First-principles data

Calculations on the Nb-Mn-Rh compound Nb2Mn3Rh in No. 194 with r2SCAN meta-GGA yield a cell parameter a of 4.746 Å and a lattice constant c of 8.301 Å.
With r2SCAN meta-GGA, we obtain for a Nb atom occupying an Al lattice site in D0c Pt3Al (12.5% Nb-doped) a cell parameter a of 5.509 Å, a lattice constant c of 7.830 Å, a mean dopant-site bond length (CN = 12) of 2.764 Å and a change in average atomic volume of 0.694 %.
Calculations on Mo substituting for Pd in L12 PdCu3 in Pm-3m (12.5% Mo) with r2SCAN meta-GGA yield a cell parameter a of 3.676 Å, a mean dopant-site bond length (CN = 12) of 2.595 Å and a change in average atomic volume of 0.368 %.
Calculations on CaSeO3 in No. 14 with HSE06 hybrid DFT yield a cell parameter a of 6.462 Å, a unit-cell parameter b of 6.800 Å and a lattice constant c of 8.190 Å.
With r2SCAN meta-GGA, we obtain for the magnesium zirconium nitride MgZrN2 in No. 166 a cell parameter a of 3.212 Å, a lattice constant c of 15.37 Å, a density of 5.207 g/cm3, an average nearest-neighbor distance ⟨dNN⟩ of 2.238 Å and a mean bond length at the Zr site for 6-fold coordination of 2.222 Å.
With r2SCAN meta-GGA, we obtain for the tin silicide SnSi5 in No. 36 a cell parameter a of 3.947 Å, a unit-cell parameter b of 11.20 Å and a lattice constant c of 12.87 Å.
Calculations on Pb substituting for Ge in MnCoGe in P63/mmc (1 in 12) with DFT (PBEsol) yield a cell parameter a of 4.056 Å, a lattice constant c of 5.059 Å, a mean dopant-site bond length (CN = 11) of 2.644 Å and a change in average atomic volume of 2.445 %.
Calculations on the beryllium zinc sulfide BeZnS2 in No. 122 with HSE06 hybrid DFT yield a cell parameter a of 5.161 Å, a lattice constant c of 10.12 Å, a density of 3.414 g/cm3, an average nearest-neighbor distance ⟨dNN⟩ of 2.170 Å and a minimum distance between any two atoms of 2.115 Å.
Calculations on a (100) film of HfTaSi (about 11 Å thick (on the ordered crystal's own axes)) with DFT (PBEsol) yield a cell parameter a of 3.781 Å, a unit-cell parameter b of 7.303 Å, an average nearest-neighbor distance ⟨dNN⟩ of 2.681 Å and a vertical height h between the lowest and highest atoms of 9.568 Å.
With HSE06 hybrid DFT, we obtain for an As atom occupying a N lattice site (next to 1 P) in wurtzite-derived Zn2PN3 (sublattice concentration 1/18) a cell parameter a of 9.545 Å, a unit-cell parameter b of 5.555 Å, a lattice constant c of 4.961 Å, a mean dopant–nearest-neighbour distance of 2.128 Å and a change in average atomic volume of 4.597 %.
Calculations on the indium gallium phosphide In2Ga3P5 in No. 5 with r2SCAN meta-GGA yield a cell parameter a of 12.54 Å, a unit-cell parameter b of 5.636 Å and a lattice constant c of 8.876 Å.
With r2SCAN meta-GGA, we obtain for Y substituting for Zr in Rb2ZrCl4Br2 in C2/m (1 in 4) a cell parameter a of 12.72 Å, a unit-cell parameter b of 7.434 Å, a lattice constant c of 7.433 Å, a mean dopant-site bond length (CN = 6) of 2.669 Å and a change in average atomic volume of 0.390 %.